Computed values

- TiN(111) capped by 1 ML O in the next-layer N positions, with one in three O bearing H, reaction O-H* + Ru(dmbd)(CO)3 → O-Ru(CO)3(dmbd·H)* (Ru(dmbd)(CO)3 = tricarbonyl(2,3-dimethylbutadiene)ruthenium), 0.93 nm² supercell: r2SCAN+rVV10 (remark: this method missed its lab check on barriers; crowded by its periodic images) barrier height measured from the adsorbed state 1.58 eV, ETS relative to the separated reactants 0.73 eV
- chlorinated monoclinic HfO2(-111) slab with a terminal Cl density of 2.3 nm⁻² and a bridging Cl density of 6.9 nm⁻², reaction Cl* + aniline → NHPh* + HCl, 1.31 nm² supercell: r2SCAN+rVV10 (remark: this method missed its lab check on barriers; a lower path may exist; includes the strain of a crowded layer; the saddle may be that of another motion) barrier height measured from the adsorbed state 1.52 eV, ETS relative to the separated reactants 0.86 eV
- disordered RuO2 layer on Ru(0001), with 3.8 OH per nm² (a model of ruthenium's native oxide), carrying the product of MoCl5 → MoCl4* + Cl*, reaction MoCl4* + H2 → MoHCl3* + HCl, 1.57 nm² cell: optB88-vdW//r2SCAN+rVV10 (remark: not checked against measurements; a lower path may exist; a structure isn't fully relaxed; its electronic state is in doubt; one patch of a glass that a learned potential made; the precursor's own reaction is doubtful) barrier height measured from the adsorbed state 1.13 eV, ETS relative to the separated reactants 1.06 eV
- amorphous MoO3 with 4.1 OH per nm² (a model of molybdenum's native oxide), carrying the product of Ru(PhEt)(Et-chd) → Ru(PhEt)* + Et-chd, reaction Ru(PhEt)* + H2 → RuH(PhEt)* + H* (with that H on an atom that held the fragment), 1.46 nm² cell: optB88-vdW//r2SCAN+rVV10 (remark: not checked against measurements; a lower path may exist; a structure isn't fully relaxed; from a constrained structure, not a true saddle; includes a rearrangement of the surface; its electronic state is in doubt; one patch of a glass that a learned potential made; the precursor's own reaction is doubtful) barrier height measured from the adsorbed state 1.10 eV
- clean (111) facet of Cu, reaction Ru(tmm)(CO)3 → C7H5O3Ru* + H* (by C-H scission; Ru(tmm)(CO)3 = tricarbonyl(trimethylenemethane)ruthenium), 0.88 nm² supercell: optB88-vdW//r2SCAN+rVV10 (remark: r2SCAN+rVV10 missed its lab check on barriers; a lower, reacted state exists) barrier height measured from the adsorbed state 0.84 eV
- Cu2O(100) with 5.6 bridging OH per nm² (a model of copper's native oxide), carrying the product of O-H* + Ru(EtCp)(dmpd) → O-Ru(EtCp)* + Hdmpd, reaction Ru(EtCp)* + H2 → RuH(EtCp)* + H* (with that H on an atom that held the fragment), 1.43 nm² supercell: r2SCAN+rVV10 (remark: not checked against measurements; the precursor's own reaction is doubtful) barrier height measured from the adsorbed state 0.96 eV, ETS relative to the separated reactants 0.87 eV, reaction energy with the products still adsorbed and the surface annealed, referenced to the separated reactants -0.19 eV
- Si(100)-(2×1), with one H on each dimer atom, carrying the product of RuO4 → RuO3* + O* (with further changes of bonds, opening one of the surface's Si-Si bonds, with one of its O inserted into a bond of the surface), reaction RuO(μ-O)2* + H2 → RuH(OH)(μ-O)2*, 1.18 nm² cell: r2SCAN+rVV10 (remark: not checked against measurements; its electronic state is in doubt; the precursor's own reaction is doubtful; the reference surface relaxed to a lower form; the surface rearranged as it relaxed) barrier height measured from the adsorbed state 0.15 eV, ETS relative to the separated reactants 0.08 eV, largest barrier from a minimum on the path itself 1.22 eV
- α-cristobalite SiO2(101) (Si-H coverage 4.9 nm⁻²), reaction Si-H* + HfCp(NMe2)3 → Si-NMe2* + HfH(C5H5)(NMe2)2 (HfCp(NMe2)3 = (cyclopentadienyl)tris(dimethylamido)hafnium), 1.63 nm² supercell: r2SCAN+rVV10 (remark: this method missed its lab check on barriers) barrier height measured from the adsorbed state 0.71 eV, ETS relative to the separated reactants 0.07 eV
- amorphous TiO2 with 4.1 OH per nm², carrying the product of O-H* + Ru(chd)(CO)3 → O-Ru(CO)3(chd·H)*, reaction Ru(CO)3(chd·H)* + H2 → RuH(CO)3* + chd·H2, 1.46 nm² supercell: ωB97M-V//r2SCAN+rVV10 (remark: not checked against measurements; one patch of a glass that a learned potential made) barrier height measured from the adsorbed state 1.03 eV, ETS relative to the separated reactants 0.89 eV, reaction energy from the separated reactants to the adsorbed products 0.03 eV, reaction energy from the separated reactants to the separated products 0.98 eV, annealed-surface reaction energy, separated reactants to separated products 0.17 eV, byproduct desorption energy, E_des 0.95 eV
- (110)-oriented W with a (2×1) superstructure of O in threefold hollows (one O per two surface W atoms), reaction C4H9S* → C4H8 + S* + H* at a full inhibitor layer of butanethiol (bound by BuSH → C4H9S* + ½ H2; 5.3 per nm²), 1.70 nm² supercell: rev-vdW-DF2//r2SCAN+rVV10 (remark: r2SCAN+rVV10 missed its lab check on layers' densities and losses; a higher saddle may lie on the way) activation barrier 1.74 eV
- hydroxylated rutile SnO2(110), with 4.7 terminal OH and 4.7 bridging OH per nm², reaction O-H* + MoO2Cl2 → O-MoOCl2(OH)*, 1.29 nm² supercell: r2SCAN+rVV10 (remark: this method missed its lab check on barriers; a lower path may exist; other bonds change too; sensitive to the slab's thickness) barrier height measured from the adsorbed state 0.54 eV, ETS relative to the separated reactants -0.50 eV
- β-Si3N4(0001) with 6.0 OH and 6.0 NH per nm², carrying the product of O-H* + Ru(acac)2(CO)2 → O-Ru(acac)(CO)2* + Hacac, reaction Ru(acac)(CO)2* + H2 → RuH(CO)2* + Hacac, 1.50 nm² supercell: HSE06-D3(BJ)//r2SCAN+rVV10 (remark: not checked against measurements; the precursor's own reaction is doubtful; the slab has a lower form) barrier height measured from the adsorbed state 0.77 eV, ETS relative to the separated reactants 0.27 eV, reaction energy from the separated reactants to the adsorbed products -0.87 eV, reaction energy from the separated reactants to the separated products 0.33 eV, byproduct desorption energy, E_des 1.20 eV